Computed values

r²SCAN run on hexagonal ScIr₂ in P6₃/mmc, hexagonal finished: imaginary part of the dielectric constant due to interband transitions at 3 eV = 18, imaginary part of the dielectric constant due to interband transitions at 5 eV = 9.0
r²SCAN run on tetragonal Y₂MgZn₄Ga₃ in P4̄m2, tetragonal finished: imaginary part of the dielectric constant due to interband transitions at 3 eV = 18, imaginary part of the dielectric constant due to interband transitions at 5 eV = 7.2
r²SCAN run on orthorhombic Y₆BiS₄ in Cmcm, orthorhombic finished: imaginary part of the dielectric constant due to interband transitions at 0.5 eV = 66, imaginary part of the dielectric constant due to interband transitions at 0.75 eV = 48, imaginary part of the dielectric constant due to interband transitions at 1 eV = 34, imaginary part of the dielectric constant due to interband transitions at 1.25 eV = 24, imaginary part of the dielectric constant due to interband transitions at 1.5 eV = 16, imaginary part of the dielectric constant due to interband transitions at 2 eV = 8.2
r²SCAN run on hexagonal La₂Zn₆Ge₃ in P6̄2m, hexagonal finished: imaginary part of the dielectric constant due to interband transitions at 0.5 eV = 10, imaginary part of the dielectric constant due to interband transitions at 0.75 eV = 23, imaginary part of the dielectric constant due to interband transitions at 1 eV = 25, imaginary part of the dielectric constant due to interband transitions at 1.25 eV = 28, imaginary part of the dielectric constant due to interband transitions at 1.5 eV = 30, imaginary part of the dielectric constant due to interband transitions at 2 eV = 37